According to LAK on r2SCAN geometries, an O atom (bonded to 4 Zn; 2.75 Å from the defect) at interstitial H (charge -1; as H on metal; nearest metals Zn at 1.6 Å, Zn at 1.7 Å, Ga at 3.3 Å, Zn at 3.4 Å and Zn at 3.5 Å) in amorphous Ga-Zn oxide (Ga:Zn = 1:5) (remark: such values missed their lab check; a learned potential made the glass; usually not the lowest form at this charge; includes a lasting rearrangement of the glass) has a ¹⁷O quadrupolar coupling constant C_Q of -1.86 MHz.